Formula  Symmetry  Method  Result
NaSe  P-1  DFT-HSE06  mean atomic volume 28.6 Å3/atom
TaTiN  P4/nmm  MACE-MPA-0 (machine-learned potential)  formation energy per atom -0.85 eV atom⁻¹